Crystal & System & Theory & Remark & Result \\
\hline
Mo(110)-(2×1) with 0.5 ML of O in threefold hollow sites & S atom (in C6H13S; bonded to C, and to 3 Mo of the surface) of reacted HexSH (split into C6H13S (on Mo) and H (on Mo)), adsorbed at a surface density of 0.89 × 10¹⁴ per cm² & r²SCAN+rVV10 & other products may be lower & length of the S–C bond 1.85 Å; shortest S–Mo bond length to the surface 2.39 Å; S-Mo bond length to surface (max) 2.48 Å; vertical position with respect to the top non-H surface atom prior to adsorption 0.7 Å \\
(001)-oriented anatase TiO$_{2}$ after surface hydroxylation (4.7 × 10¹⁴ terminal OH groups/cm²) & S atom (in C2H5S; bonded to C, and to Ti of the surface; accepting an H bond from O) of the adsorbed product of the step OH* + EtSH → SEt* + H2O, adsorbed at a surface density of 0.78 × 10¹⁴ per cm² & r²SCAN+rVV10 & the real surface's full reconstruction is left out; the product may have lower forms & length of the S–C bond 1.84 Å; S(adsorbate)-Ti(surface) bond distance 2.33 Å; H···acceptor distance of the hydrogen bond accepted from O 1.94 Å; vertical position with respect to the top non-H surface atom prior to adsorption 0.6 Å \\